First-principles data

With DFT-PBE, we obtain for Ti2RhH2 (I4/mmm, #139) a magnetic moment of 0.00 μB/atom.

With DFT-r2SCAN, we obtain for tantalum oxyphosphate (TaO(PO4)) (P41, #76) a magnetic moment of 0.00 μB/atom.

With DFT-r2SCAN, we obtain for Tl3BiAs2 (R3m, #160) a magnetic moment of 0.00 μB/atom.

With DFT-r2SCAN, we obtain for BaPbTi2O6 (R3m, #160) a magnetic moment of 0.00 μB/atom.

Calculations on Ba2NI (R3m, #160) with r2SCAN+rVV10 yield a magnetic moment of 0.00 μB/atom.

With PBE+D3, we obtain for HfNCl (Pmmn) a magnetic moment of 0.00 μB/atom.

With DFT-r2SCAN, we obtain for Ir2GaGe3 (Cm, #8) a magnetic moment of 0.00 μB/atom.

Calculations on cesium bromodiiodide (CsI2Br) (R3m, #160) with DFT-r2SCAN yield a magnetic moment of 0.00 μB/atom.

Calculations on ThCoBi (F-43m) with r2SCAN+rVV10 yield a magnetic moment of 0.00 μB/atom.

With DFT-r2SCAN, we obtain for CaSnP2Se6 (R3, #146) a magnetic moment of 0.00 μB/atom.

Calculations on ScIrS (F-43m, #216) with DFT-r2SCAN yield a magnetic moment of 0.00 μB/atom.

Calculations on NaFe2Al6Si3 (P6/mmm) with DFT-PBE yield a magnetic moment of 0.00 μB/atom.